crystal, system, functional, remark, ¹⁴N isotropic hyperfine coupling constant [MHz], ¹⁴N anisotropic hyperfine constant b (A∥ = a + 2b) [MHz]
w-AlN, "substitutional platinum impurity at the aluminum site (Pt_Al), charge -2, spin 1/2, about C1 symmetry, nucleus: N with 3 Al at 1.81 to 1.85 Å and 1 Pt at 2.17 Å, 2.17 Å from the atom with the most spin", r2SCAN on HSE06 geometries, in a test radical the isotropic part was over 25% off the all-electron value, 15.9, 5.70